Calculated properties

Task: estimate the LAK result for Heusler Pd2TiSn (Fm-3m).
Answer: formation energy per atom -0.44 eV/atom